Task: estimate the rev-vdW-DF2//r²SCAN+rVV10 result for the reaction HfCl4 → HfCl3* + Cl* on dehydrated amorphous SiO2 with 1.4 free OH groups per nm² and strained, exposed Si atoms (A = 1.45 nm² per cell) (remark: not checked against measurements; one patch of a glass that a learned potential made; other bonds change too; the slab has a lower form).
Answer: E(adsorbed products) − E(separated reactants) -1.95 eV

Task: estimate the r²SCAN+rVV10 result for the band of the N-H stretch of NH bonded to two Si (2 modes per cell) on amorphous Si2N2O with 1.7 NH2, 3.4 OH and 3.4 NH per nm² (1.2 nm² cell) (remark: one small patch, and a learned potential made the glass).
Answer: average length of the bonds undergoing the stretching vibration 1.015 Å and interatomic force constant along the bond axis, from the Cartesian Hessian 41.1 eV/Å²

Task: estimate the HSE06 result for a (111) twinning interface in monoclinic HfO2 (remark: not checked against measurements).
Answer: EGB 1.054 J m-2

Q: What does ωB97M-V//ωB97X-D3(BJ) give for the gas-phase ion-pair process e⁻ + C4H2 → CHCC⁺ + CH⁻ + e⁻ (parent molecule: butadiyne) (remark: not checked against measurements)?
A: The thermochemical threshold Eth(0 K) is 16.58 eV.

Task: estimate the ωB97M-V//ωB97X-D3(BJ) result for gaseous SiMe3(NC4H8) (name: trimethyl(pyrrolidino)silane) (remark: not checked against measurements).
Answer: vertical IP 7.97 eV and adiabatic ionisation energy 7.26 eV

Task: estimate the LAK on r²SCAN geometries result for an O atom (bonded to 2 Ga and 1 Zn; 3.30 Å from the defect) at interstitial H (charge -1; as H on metal; nearest metals Zn at 1.6 Å, In at 2.1 Å, Zn at 2.8 Å, In at 3.0 Å and Ga at 3.3 Å) in InGaZnO4 in the amorphous phase (remark: such values missed their lab check; a learned potential made the glass; usually not the lowest form at this charge; the sign means little, as η is near 1).
Answer: nuclear quadrupole coupling constant C_Q of ¹⁷O -4.75 MHz

Task: estimate the HSE06 result for Cu migration by the interstitial mechanism in rutile SnO2 [P42/mnm] (path: the lowest for long-range travel along one line, charge +2) (remark: the supercell may bias an open shell's anisotropy; not checked against measurements).
Answer: minimum eigenvalue of ΔPij = Pij(saddle) − ⟨Pij(ground state)⟩, averaged over orientations, P being the elastic dipole tensor (positive for expansion) 0.6 eV, intermediate principal component of the activation elastic dipole, saddle point minus orientation-averaged ground state (positive if it expands the crystal) 1.3 eV and largest principal value of the saddle-point elastic dipole tensor relative to the orientationally averaged ground-state dipole tensor (positive for lattice expansion) 1.3 eV

Q: What does PBEsol ΔSCF on HSE06 geometries give for a Si atom (bonded to 2 O at 1.65 to 1.66 Å and 1 C at 1.89 Å; 1.5 Å from the defect's centre; 1.1 Å into the amorphous SiO2 from the interface at the C face (000-1) of 4H-SiC) at an O vacancy (charge 0; 1.7 Å into the amorphous SiO2 from the interface at the C face (000-1) of 4H-SiC) in a stack of SiO2 on the basal planes of 4H-SiC (remark: atoms' shifts narrowly missed their lab check; one small model of the interface; the frozen core made Si's shifts 12% too large in test molecules)?
A: The Si 2p chemical shift relative to the same atom in the absence of the defect is -0.85 eV, the initial-state component of the Si 2p CLS vs. the same atom in the defect-free cell is -0.13 eV and the final-state contribution to the Si 2p core-level shift relative to the same atom without the defect is -0.72 eV.